Computed values

crystal & symmetry & case & functional & lattice thermal conductivity κ_L of an individual 100 nm crystallite along the a axis [W/(m K)] & lattice thermal conductivity along the b axis within a single 100 nm grain [W/(m K)] & lattice thermal conductivity along the c axis within a single 100 nm grain [W/(m K)] \\
\hline
YAlTeO6 & P-31c, no. 163 & T/K = 300 & r²SCAN & 7.9 & 7.9 & 6.1 \\
ZnNi9O10 & P-1, no. 2 & T/K = 600 & r2SCAN+U & 7.0 & 6.7 & 6.6 \\
CaY2ZrO6 & R3, no. 146 & T/K = 600 & r²SCAN & 3.4 & 3.4 & 2.9 \\
Fe2GeO4 & I4_1/a, no. 88 & T/K = 300 & r2SCAN+U & 8.7 & 8.7 & 8.2 \\